First-principles data

crystal & case & method & remark & mean QTAIM (Bader) atomic charge of added H bonded to 1 O [e] & mean length of the H-O bonds formed by added H with O coordination number 1 [Å] \\
\hline
fluorinated rutile SnO₂(110) with 4.7 terminal F/nm² and 4.7 bridging F/nm², plus 6.2 adsorbed HF/nm² & in-plane supercell area: 1.29 nm2 & r2SCAN+rVV10 & a rebuilt layer, which a real surface needn't reach; sensitive to the slab's thickness & 0.68 & 0.995 \\